Simulation summary

trigonal SrZrTeO6 (space group P312)
functional: N12
bulk elastic modulus: 92 GPa

monoclinic Al3In2N2Sb3 (space group Cm)
functional: r2SCAN
ρ_calc: 5.183 g/cc
average nearest-neighbor distance: 2.176 Å
lattice constant a: 13.23 Å
b: 4.048 Å
unit cell dimension c: 9.707 Å
conventional unit cell angle β: 119.8 deg

tetragonal MnCoAl2 (space group P4/mmm), at the lattice parameters of MnCoZn2
functional: PBEsol
average nearest-neighbor distance: 2.557 Å
mean bond length between the Al site and its 12 nearest neighbours: 2.586 Å

monoclinic In5GaN2As4 (space group Cm), under biaxial strain of -2% in the (010) plane
functional: GAM
E_strain: 6.573 meV per atom
half-trace of the in-plane stress tensor (compression negative): -2.055 GPa

tetragonal SrPbBi2 (space group P4/mmm)
functional: HSE06
E_f: -0.46 eV/atom

hexagonal ordered Zr3Ga0.5Al0.5 (space group P-6m2)
functional: LAK
calculated energy band gap: 0.00 eV

monoclinic C10H4N4S4 (space group P2_1/c)
functional: r2SCAN
remark: doubtful: it includes the strain energy of another functional's geometry
E_f: 0.10 eV/atom

triclinic C10H16N2S2 (space group P-1), under 1 GPa pressure
functional: PET-OMAD-S+D3(BJ) (machine-learned potential)
atomic volume: 8.6 A^3/atom

BaCaCu8P4 (space group C2/m)
functional: PET-OMat-S (machine-learned potential)
atomic volume: 16.6 A^3/atom

TiSn2O6 (space group P312)
functional: r2SCAN
remark: doubtful: a label or description may not fit the structure that was computed
configurational energy relative to the ordered P-31m structure containing 67% unlike pairs: -52.00 meV per atom

tetragonal Zr2CoNiSb2 (space group P-4m2), at the lattice parameters of Zr2CoNiBi2
functional: r2SCAN
average nearest-neighbor distance: 2.676 Å
mean bond length between the Sb site and its 4 nearest neighbours: 2.690 Å

rhombohedral Sc2SSe2 (space group R3m)
functional: HSE06+D3(BJ)
atomic volume: 22.0 A^3/atom